Computed values

Compound	System	Theory	Remark	Result
H-covered Si(110) with one adatom bound to each topmost Si	etch step (*Si)(*SiH)2SiH + NH3(g) → (*Si)(*SiH)SiH(NH2) + *SiH2 (NH3 breaking the Si-Si chain bond), 1.25 nm² supercell	transition-state theory on HSE06-D3(BJ)//r2SCAN+rVV10	r2SCAN+rVV10 missed its lab check on barriers	log10 of the rate of crossing the barrier in s⁻¹ (from the gas at 1 Torr, per free site, 25 °C) -24.5; log10 of the rate of crossing the barrier in s⁻¹ (from the gas at 1 Torr, per free site, 250 °C) -12.9; log10 of the rate of crossing the barrier in s⁻¹ (from the gas at 1 Torr, per free site, 600 °C) -6.6; log10 of the rate constant of crossing the barrier in s⁻¹ (from the adsorbed state, 25 °C) -18.3
clean Si(001)-2×1	reaction Ge2H6(g) → Ge2H5* + H* (dissociative adsorption) at neighbouring atoms of two dimers in one row (bare Ge and bare Ge), 2.36 nm² cell	transition-state theory on r2SCAN+rVV10	this method missed its lab check on barriers	log10 of the rate of crossing the barrier in s⁻¹ (from the gas at 1 Torr, per free site, 400 °C) 3.3; log10 of the rate of crossing the barrier in s⁻¹ (from the gas at 1 Torr, per free site, 600 °C) 2.8; log10 of the rate of crossing the barrier in s⁻¹ (from the gas at 1 Torr, per free site, 800 °C) 2.5; log10 of the rate of crossing the barrier in s⁻¹ (from the gas at 1 Torr, per free site, 1000 °C) 2.3; log10 of the rate constant of crossing the barrier in s⁻¹ (from the adsorbed state, 400 °C) 9.8; log10 of the rate constant of crossing the barrier in s⁻¹ (from the adsorbed state, 600 °C) 10.2
Ge(111), with one H on each top Ge atom	etch step (*Ge)SiHF2 + H2O(g) → *GeH + SiHF2(OH)(g) (H2O breaking the last Si-Ge back bond), 1.25 nm² cell	transition-state theory on r2SCAN+rVV10	this method missed its lab check on barriers	log10 of the rate of crossing the barrier in s⁻¹ (from the gas at 1 Torr, per free site, 25 °C) -12.5; log10 of the rate of crossing the barrier in s⁻¹ (from the gas at 1 Torr, per free site, 250 °C) -6.5; log10 of the rate of crossing the barrier in s⁻¹ (from the gas at 1 Torr, per free site, 600 °C) -3.2; log10 of the rate constant of crossing the barrier in s⁻¹ (from the adsorbed state, 25 °C) -6.0; log10 of the rate constant of crossing the barrier in s⁻¹ (from the adsorbed state, 250 °C) 1.6
α-cristobalite SiO₂(101) surface with a single-silanol density of 4.9 nm⁻²	reaction O-Zr(C5H5)(NMe2)2* + O3 → O-Zr(NMe2)2(C5H5O3)* (oxidant's insertion; following O-H* + ZrCp(NMe2)3 → O-Zr(C5H5)(NMe2)2* + HNMe2; the grafted Zr is bonded to one O of the surface), surface cell area 1.63 nm²	transition-state theory on r2SCAN+rVV10	not checked against measurements; one determinant describes ozone poorly	log10 of the rate of crossing the barrier in s⁻¹ (from the gas at 1 Torr, per free site, 200 °C) 2.7; log10 of the rate of crossing the barrier in s⁻¹ (from the gas at 1 Torr, per free site, 300 °C) 2.4; log10 of the rate of crossing the barrier in s⁻¹ (from the gas at 1 Torr, per free site, 400 °C) 2.3
fluorinated wurtzite ZnO(10-10), with 11.9 F per nm²	ligand transfer F* + HCOOH → HCOO* + HF, which hands HCOO to a top Zn atom (originally bonded to 4 F and 1 O), 1.34 nm² cell	transition-state theory on HSE06-D3(BJ)//r2SCAN+rVV10	r2SCAN+rVV10 missed its lab check on barriers; a lower path may exist; the products lie above the transition state; the surface is metastable, as it has a lower form	log10 of the rate of crossing the barrier in s⁻¹ (from the gas at 1 Torr, per free site, 250 °C) 4.6; log10 of the rate of crossing the barrier in s⁻¹ (from the gas at 1 Torr, per free site, 350 °C) 3.9; log10 of the rate constant of crossing the barrier in s⁻¹ (from the adsorbed state, 150 °C) 6.3; log10 of the rate constant of crossing the barrier in s⁻¹ (from the adsorbed state, 250 °C) 7.4; log10 of the rate constant of crossing the barrier in s⁻¹ (from the adsorbed state, 350 °C) 8.2
unpassivated MgO(100) surface	etch step CH3F(g) → CH3 (on 1 O) + F (on 1 Mg) (CH3F breaking its C-F bond), 1.41 nm² supercell	transition-state theory on RPBE//r2SCAN+rVV10	not checked against measurements	log10 of the rate of crossing the barrier in s⁻¹ (from the gas at 1 Torr, per free site, 25 °C) -36.0; log10 of the rate of crossing the barrier in s⁻¹ (from the gas at 1 Torr, per free site, 250 °C) -19.5; log10 of the rate of crossing the barrier in s⁻¹ (from the gas at 1 Torr, per free site, 600 °C) -10.4
hydroxylated anatase TiO₂(001), OH_t density = 4.7 nm⁻² (t = terminal)	reaction O-Ti(NMe2)3* + H2O → O-Ti(NMe2)2(OH)* + HNMe2 (co-reactant's ligand exchange; following O-H* + Ti(NMe2)4 → O-Ti(NMe2)3* + HNMe2; the grafted Ti is bonded to one O of the surface), surface cell area 1.28 nm²	transition-state theory on rev-vdW-DF2//r2SCAN+rVV10	r2SCAN+rVV10 missed its lab check on barriers; a barrierless path may exist; a higher saddle may lie on the way; a lower path may exist	log10 of the rate of crossing the barrier in s⁻¹ (from the gas at 1 Torr, per free site, 100 °C) -0.2; log10 of the rate of crossing the barrier in s⁻¹ (from the gas at 1 Torr, per free site, 200 °C) 0.3; log10 of the rate of crossing the barrier in s⁻¹ (from the gas at 1 Torr, per free site, 300 °C) 0.6; log10 of the rate of crossing the barrier in s⁻¹ (from the gas at 1 Torr, per free site, 400 °C) 0.9; log10 of the rate constant of crossing the barrier in s⁻¹ (from the adsorbed state, 100 °C) 2.7; log10 of the rate constant of crossing the barrier in s⁻¹ (from the adsorbed state, 200 °C) 4.8
β-Si3N4(0001) with 6.0 OH and 6.0 NH per nm²	etch step (*N)SiF3 + HCl(g) → *NH + SiClF3(g) (HCl breaking the last Si-N back bond; once the site has reacted with 2 HF), 1.50 nm² cell	transition-state theory on HSE06-D3(BJ)//r2SCAN+rVV10 with a CCSD(T) cluster correction	r2SCAN+rVV10 missed its lab check on barriers; the reference surface relaxed to a lower form; the surface is metastable, as it has a lower form	log10 of the rate of crossing the barrier in s⁻¹ (from the gas at 1 Torr, per free site, 25 °C) -11.4; log10 of the rate of crossing the barrier in s⁻¹ (from the gas at 1 Torr, per free site, 250 °C) -5.6; log10 of the rate of crossing the barrier in s⁻¹ (from the gas at 1 Torr, per free site, 600 °C) -2.4; log10 of the rate constant of crossing the barrier in s⁻¹ (from the adsorbed state, 25 °C) -8.1; log10 of the rate constant of crossing the barrier in s⁻¹ (from the adsorbed state, 250 °C) 0.6; log10 of the rate constant of crossing the barrier in s⁻¹ (from the adsorbed state, 600 °C) 5.2
Ir(111), with a quarter layer of O in fcc hollows (2×2)	etch step HF(g) → F (on 1 Ir) + H (on 1 O) (HF splitting its H-F bond, starting over Ir and O), surface unit cell of 1.02 nm²	transition-state theory on rev-vdW-DF2//r2SCAN+rVV10	not checked against measurements	log10 of the rate of crossing the barrier in s⁻¹ (from the gas at 1 Torr, per free site, 25 °C) 4.2; log10 of the rate of crossing the barrier in s⁻¹ (from the gas at 1 Torr, per free site, 250 °C) 3.5; log10 of the rate of crossing the barrier in s⁻¹ (from the gas at 1 Torr, per free site, 600 °C) 3.1; log10 of the rate constant of crossing the barrier in s⁻¹ (from the adsorbed state, 25 °C) 9.9; log10 of the rate constant of crossing the barrier in s⁻¹ (from the adsorbed state, 250 °C) 10.6
AlN(10-10), with one NH2 on each top Al and one H on each top N	reaction N-AlMe2* + NH2 → N-AlMe(CH2)* + NH3 (hydrogen abstraction by a radical; following N-H* + AlMe3 → N-AlMe2* + CH4; the grafted Al is bonded to one N and one NH2 of the surface), 0.93 nm² cell	transition-state theory on r2SCAN+rVV10	not checked against measurements	log10 of the rate of crossing the barrier in s⁻¹ (from the gas at 1 Torr, per free site, 100 °C) 4.1; log10 of the rate of crossing the barrier in s⁻¹ (from the gas at 1 Torr, per free site, 200 °C) 3.9; log10 of the rate of crossing the barrier in s⁻¹ (from the gas at 1 Torr, per free site, 300 °C) 3.8; log10 of the rate of crossing the barrier in s⁻¹ (from the gas at 1 Torr, per free site, 400 °C) 3.8; log10 of the rate constant of crossing the barrier in s⁻¹ (from the adsorbed state, 100 °C) 10.4; log10 of the rate constant of crossing the barrier in s⁻¹ (from the adsorbed state, 200 °C) 10.5
bare Cu(111)	etch step CH3Cl(g) → CH3 (on 3 Cu) + Cl (on 3 Cu) (CH3Cl breaking its C-Cl bond), 0.88 nm² cell	transition-state theory on r2SCAN+rVV10	not checked against measurements	log10 of the rate of crossing the barrier in s⁻¹ (from the gas at 1 Torr, per free site, 25 °C) -0.7; log10 of the rate of crossing the barrier in s⁻¹ (from the gas at 1 Torr, per free site, 250 °C) 1.1; log10 of the rate of crossing the barrier in s⁻¹ (from the gas at 1 Torr, per free site, 600 °C) 2.4; log10 of the rate constant of crossing the barrier in s⁻¹ (from the adsorbed state, 25 °C) 2.5; log10 of the rate constant of crossing the barrier in s⁻¹ (from the adsorbed state, 250 °C) 7.2; log10 of the rate constant of crossing the barrier in s⁻¹ (from the adsorbed state, 600 °C) 9.7
hydroxyl-terminated β-Ga₂O₃(010), 5.8 terminal OH and 5.8 bridging OH per nm²	reaction O-GaMe2* + N2O → O-GaMe(OMe)* + N2 (oxidant's insertion; following O-H* + GaMe3 → O-GaMe2* + CH4; the grafted Ga is bonded to one O and one OH of the surface), surface cell area 1.37 nm²	transition-state theory on HSE06-D3(BJ)//r2SCAN+rVV10	not checked against measurements	log10 of the rate of crossing the barrier in s⁻¹ (from the gas at 1 Torr, per free site, 100 °C) -25.4; log10 of the rate of crossing the barrier in s⁻¹ (from the gas at 1 Torr, per free site, 200 °C) -19.3; log10 of the rate of crossing the barrier in s⁻¹ (from the gas at 1 Torr, per free site, 300 °C) -15.3; log10 of the rate of crossing the barrier in s⁻¹ (from the gas at 1 Torr, per free site, 400 °C) -12.5; log10 of the rate constant of crossing the barrier in s⁻¹ (from the adsorbed state, 100 °C) -18.8; log10 of the rate constant of crossing the barrier in s⁻¹ (from the adsorbed state, 200 °C) -12.1